According to r2SCAN+rVV10, a copper adatom on silver (110) has an exchange-reaction energy with a surface atom of -0.026 eV. At the RPBE on r2SCAN geometries level, tin diffusing by the vacancy mechanism in tantalum disilicide in P6222, #180 (substitutional on the Si site, paired with a Si vacancy, chemical potentials limited by the elemental phases or spontaneous vacancy formation, competing compounds neglected) (remark: the same calculation in r2SCAN missed its lab check; diffusion in real samples may be far faster) shows a Q with thermal equilibrium vacancies (Ta-rich limit) of 1.68 eV and a Q with thermal equilibrium vacancies (Si-rich limit) of 2.35 eV. At the r2SCAN molecular dynamics level, one impact of a neutral 25 eV He atom on bare (100) face of W (normal impact, aim point at in-plane distances of 1.86 and 1.91 Å from two outermost-layer W atoms, sample at 0 K, depths referenced to the topmost host atom, negative outward) (remark: one trajectory, not a mean) shows a kinetic energy of the substrate at t = 12.3 fs of 0.12 eV, a kinetic energy of the substrate at t = 14.8 fs of 0.43 eV, a kinetic energy of the substrate at t = 38.7 fs of 1.55 eV, a kinetic energy of the substrate at t = 49.2 fs of 3.80 eV, a kinetic energy of the substrate at t = 91.6 fs of 2.69 eV and a kinetic energy of the substrate at t = 149.1 fs of 7.49 eV. According to PBEsol on HSE06 geometries, a Si dangling bond (backed by three Si, a centre of the Pb family) with P in place of the Si (charge 0; 0.9 Å into the Si from the interface; nearest its centre are P at 0.0 Å, Si at 2.2 Å and Si at 2.3 Å) in a stack of Si(001)–Si4O5N2 interface (remark: atoms' shifts narrowly missed their lab check; one small model of the interface) has an initial-state contribution to the defect-induced O 1s binding-energy shift of an atom 3.5 Å from the defect's center of -0.10 eV, an initial-state contribution to the defect-induced Si 2p binding-energy shift of an atom 3.5 Å from the defect's center of -0.02 eV, a defect-induced initial-state Si 2p binding-energy shift for one atom 3.7 Å from the defect center (lower-valued of 2 site types at that distance) of -0.06 eV, an initial-state ΔBE(Si 2p) due to the defect (single atom, higher ΔBE of 2 site types 3.7 Å from defect center) of 0.05 eV, a mean defect-induced chemical shift of the silicon 2p binding energy (initial state, 2 atoms, lower-valued of 2 environments at 3.8 Å from the defect centre) of 0.01 eV and an initial-state ΔBE(Si 2p) due to the defect (single atom, higher ΔBE of 2 site types 3.8 Å from defect center) of 0.08 eV. At the LAK on r2SCAN+rVV10 geometries level, 2H-MoS2 (P63/mmc) with a substitutional Os_Mo density of 7.7×10²⁰ cm⁻³ (4.17% of the Mo sublattice) (bulk layered crystal, periodic neutral dopants, undoped r2SCAN+rVV10 lattice, site symmetry mm2, no SOC) (remark: not checked against measurements; other states lie between the host-like edges) shows a computed E_g(doped) − E_g(undoped), taken between host-like band edges of 0.055 eV. According to GGA-PBEsol, diffusion of the pair of substitutional Fe and a vacancy on Ti sites along the Σ3 (112)[1-10] symmetric tilt grain boundary in rock-salt TiN (remark: not checked against measurements) has a defect segregation energy, E_seg, from the TiN bulk to the boundary (negative for attraction) of -1.89 eV. According to r²SCAN, the silicon-silicon pair (Si_Ga–Si_Ga) in gallium phosphide (lowest formation energy configuration for each q) (remark: the pair may not be bound; not checked against measurements) has a relaxation volume for q = +2, E_F at the VBM of -4.2 Å3, a relaxation volume at charge +2, Fermi level at the bottom of the conduction band of -10.3 Å3, a lower bound over defect orientations of the formation energy change per unit tensile biaxial strain in the (001) plane, charge +2, Fermi level at VBM of 24 meV/%, a maximum dE_f/dε over defect orientations for biaxial tensile strain in the (001) plane, q = +2, E_F at the VBM of 31 meV/%, a strain derivative of the defect formation energy for uniaxial stress along [110] (tensile strain positive), charge state +2, E_F at the VBM, minimum over defect orientations of 12 meV/% and a formation energy change per unit tensile strain under [110] uniaxial stress, highest value over orientations, q = +2, E_F at the valence band maximum of 16 meV/%. According to ωB97M-V/SMD//B3LYP-D4, Si–O scission in SiO2 by F⁻(aq) with NH4⁺(aq) (cluster model: Si(OH)F2-OSi(OH)3) (associative reaction path, 1 M etchant as a preformed complex, 3 added explicit waters) (remark: this method missed its lab check) has an electronic energy change from the isolated reactants to intermediate 3 (adduct) of -53.7 kJ mol⁻¹, a ΔE_elec of TS4 (Si–O cleavage) vs. separated reactants of -53.5 kJ mol⁻¹ and an electronic energy ΔE of the product complex referenced to the free reactants of -96.8 kJ mol⁻¹.